Simulation summary

Compound & Symmetry & System & Functional & Remark & ΔE_f [eV] \\
\hline
monoclinic Cd3Ga2GeO8 & Cm, No. 8 & neutral Cd vacancy (site 3 of 3), 28-site supercell, all Δμ = 0 relative to the elemental phases & PBEsol & - & 5.00 \\
trigonal HfS6TaZr & P312, No. 149 & neutral Ta self-interstitial, 27-site supercell, all Δμ = 0 relative to the elemental phases & OFR2 & doubtful: it includes the strain energy of another functional's geometry & -0.38 \\
triclinic Al3CuY3 & P-1, No. 2 & neutral Al vacancy (next to 2 Al), 28-site supercell, all Δμ = 0 relative to the elemental phases & SevenNet-l3i5 (machine-learned potential) & - & 1.49 \\
tetragonal MgO8Ti4 & I-4m2, No. 119 & neutral Ti self-interstitial, 26-site supercell, all Δμ = 0 relative to the elemental phases & vdW-DF2 & doubtful: it includes the strain energy of another functional's geometry & -1.12 \\
Y6As2Sb3Bi & P-1 & neutral Y vacancy (next to 2 As, 1 Bi and 3 Sb), 36-atom cell, from the pure elements & SevenNet-l3i5 (machine-learned potential) & - & 3.83 \\
triclinic B2S5Sr2 & P1, No. 1 & neutral B antisite on the S site (site 3 of 5), 36-site supercell, all Δμ = 0 relative to the elemental phases & HSE06 & - & 5.54 \\
monoclinic BCaPt3 & Pm, No. 6 & neutral B self-interstitial, 30-site supercell, all Δμ = 0 relative to the elemental phases & r²SCAN+SOC & doubtful: it includes the strain energy of another functional's geometry & 0.43 \\
tetragonal S5Sn4 & I4/m, No. 87 & neutral S vacancy (5-fold site), sulfur-rich, 36 atoms/cell & MACE-MPA-0 (machine-learned potential) & - & 0.59 \\
orthorhombic Al7As8Ga & Amm2, No. 38 & neutral Al vacancy (site 2 of 4), 64-site supercell, all Δμ = 0 relative to the elemental phases & r2SCAN & - & 4.57 \\
In2Ga3PAs4 & Cm & neutral In vacancy, 30-atom cell, from the pure elements & SevenNet-0+D3(BJ) (machine-learned potential) & - & 1.96 \\
wurtzite CdTe & P63mc & neutral H interstitial, 36-atom cell, Te-rich & PBEsol & doubtful & 1.67 \\
Ca5InSi2 & Fmmm & neutral Ca-on-In antisite, 32-atom cell, from the pure elements & PBEsol & - & 2.15 \\
rhombohedral Mo3N4Zr3 & R32, No. 155 & neutral interstitial H, 40-site supercell, all Δμ = 0 relative to the elemental phases & HSE06 & doubtful: it includes the strain energy of another functional's geometry & 0.08 \\
tetragonal Hf2RuSi2 & P4/mbm, No. 127 & neutral Si self-interstitial, 30-site supercell, all Δμ = 0 relative to the elemental phases & MACE-MPA-0 (machine-learned potential) & - & 0.64 \\
tetragonal Al3Cu3NbTa & P4mm, No. 99 & neutral Cu vacancy (next to 4 Al, 4 Cu and 4 Nb), 32-site supercell, all Δμ = 0 relative to the elemental phases & vdW-DF2 & - & 0.91 \\
cubic Pd3S4 & Fd-3m, No. 227 & neutral Pd self-interstitial, sulfur-rich, 56 atoms/cell & r²SCAN+rVV10 & doubtful & 1.60 \\
trigonal Sc3Si5 & P31m, No. 157 & neutral Si self-interstitial, scandium-rich, 24 atoms/cell & AM05 & doubtful: it includes the strain energy of another functional's geometry & 2.53 \\
triclinic H6CdI2C2N2O2 & P-1, No. 2 & neutral I vacancy, 30-site supercell, all Δμ = 0 relative to the elemental phases & rev-vdW-DF2 & - & 2.81 \\
La3Ag5Zn6 & C2/m & neutral La vacancy (18-fold site), 28-atom cell, from the pure elements & PET-OMAD-S (machine-learned potential) & - & 2.42 \\
BaAgZn2 & R-3m & neutral Zn-on-Ag antisite, 32-atom cell, from the pure elements & BEEF-vdW & doubtful: it includes the strain energy of another functional's geometry & -0.10 \\
Ni3Au4 & I4/mmm & neutral H interstitial, 35-atom cell, Ni-rich & r²SCAN+rVV10 & doubtful: it includes the strain energy of another functional's geometry & -0.03 \\
orthorhombic Pb8SSe6Te & Cmmm, No. 65 & neutral Pb vacancy (next to 1 S and 5 Se), 32-site supercell, all Δμ = 0 relative to the elemental phases & HSE06 & doubtful: it includes the strain energy of another functional's geometry & 2.79 \\
hexagonal AuNaS & P63/mmc, No. 194 & neutral S vacancy, 24-site supercell, all Δμ = 0 relative to the elemental phases & LDA & doubtful: it includes the strain energy of another functional's geometry & 2.61 \\
tetragonal La2NiPd4Sb3 & P-4m2, No. 115 & neutral Pd vacancy (site 2 of 3), 30-site supercell, all Δμ = 0 relative to the elemental phases & optB88-vdW & doubtful: it includes the strain energy of another functional's geometry & 0.82 \\
tetragonal B2Cr2Ni & P4/mbm, No. 127 & neutral B antisite on the Ni site, 40-site supercell, all Δμ = 0 relative to the elemental phases & HSE06 & doubtful: it includes the strain energy of another functional's geometry & 0.97 \\
tetragonal AgCaSr & I4mm, No. 107 & neutral Sr vacancy, 27-site supercell, all Δμ = 0 relative to the elemental phases & r2SCAN & - & 1.10 \\
Ni2SSe3 & - & neutral Ni antisite on the Se site (site 3 of 3) in a sheet, 36-site supercell, all Δμ = 0 relative to the elemental phases & HSE06 & doubtful: it includes the strain energy of another functional's geometry & 1.70 \\
Ba2Rh5Ge4 & Fmmm & neutral Rh vacancy (site 1 of 3), 33-atom cell, from the pure elements & AM05 & doubtful: it includes the strain energy of another functional's geometry & 1.58 \\
Zn6S4SeTe & Cm & neutral Se interstitial, 36-atom cell, from the pure elements & MACE-MPA-0+D3(BJ) (machine-learned potential) & - & 2.12 \\
orthorhombic BaGe2Ru2 & Fddd, No. 70 & neutral Ge vacancy, 30-site supercell, all Δμ = 0 relative to the elemental phases & PBEsol & - & 4.36 \\
tetragonal Al2Mg6Sr & P4/mmm, No. 123 & neutral Mg vacancy (site 2 of 3), 72-site supercell, all Δμ = 0 relative to the elemental phases & r2SCAN & - & 0.92 \\
rhombohedral La3O3Se & R-3, No. 148 & neutral Se vacancy, 28-site supercell, all Δμ = 0 relative to the elemental phases & r2SCAN & - & 5.01 \\